| crystal | case | method | remark | result |
|---|---|---|---|---|
| antipolar Pbca ZrO2 (100) slab in vacuum (6 cation layers) | 10.1 × 5.3 × 5.1 Å cell setting, each surface with 1 × (2 N in place of 3 O) per 27 Å² cell | HSE06 on r2SCAN+rVV10 geometries | not checked against measurements; the bare film is only metastable | total energy change from the clean film per replacement of 3 O by 2 N, with NH3 uptake and H2O release (exothermic if negative) 4.499 eV; ionization energy shift with respect to the bare film (referenced to the bulk band edge, average of both faces) -1.80 eV |
| antipolar Pbca Hf0.5Zr0.5O2 (100) slab in vacuum (6 cation layers) | indexed with a = 10.0 Å, b = 5.2 Å, c = 5.1 Å, alternating Hf/Zr layers, coverage of 1 H2O per 27 Å² surface cell on each side | r2SCAN+rVV10 | this method missed its lab check; the bare film is only metastable | total-energy change on adsorption per H2O added to the pristine slab (negative if stabilizing) -2.034 eV |
| a free-standing (101) film of 6 cation layers cut from polar orthorhombic (Pmn21) HfO2 | indexed on a 3.4 × 5.1 × 3.8 Å cell, with 1 H2O taken up on each face per 26 Å² cell, faces named by its polarization as cut | one-shot HSE06 on r2SCAN+rVV10 orbitals and geometries | the same calculation in r2SCAN+rVV10 missed its lab check; the film left that phase as it relaxed, and what it became depends on the search; rough, as the bare film leaves this phase | total-energy change on adsorption per H2O added to the pristine slab (negative if stabilizing) -1.370 eV |